First-principles data

With r²SCAN, we obtain for the interface between IrGe and InP(001) a specific interface energy γi of 0.71 J/m².
With r²SCAN, we obtain for S in place of Ge or Si at the interface of Ge on Si(111) (1.95×10¹⁴ per cm²) an energy difference ΔE for Si-site substitution in bulk-like Si, measured from the main interface site of 0.03 eV, an energy at the substitutional site in the sixth Si atomic layer relative to the main interface site of 0.03 eV, an energy for Si-site substitution in the third atomic layer of Si with respect to the main interfacial site of 0.03 eV, a site energy when replacing a host atom in the second silicon atomic layer, with the main interface site taken as zero of 0.00 eV, a relative energy when substituting for Si in the first Si atomic layer (main interface site = 0) of 0.24 eV and a relative energy when substituting for Ge in the first Ge atomic layer (main interface site = 0) of 0.24 eV.
Calculations on a film of I-42d MgGeAs2(001) on F-43m CuI(100) with r²SCAN+rVV10 (remark: not checked against measurements) yield a valence band offset (MgGeAs2 relative to CuI) of -0.98 eV and a conduction band offset (MgGeAs2 relative to CuI) of -1.30 eV.
With HSE06, we obtain for NiSi2(001)/Si(001) interface with Bi substituted for Si (1.69×10¹⁴ per cm²) (remark: the Fermi level reaches a band edge; an idealized interface; the same calculation in r2SCAN failed its lab check) a ΔφBn, doped minus clean interface of -0.35 eV.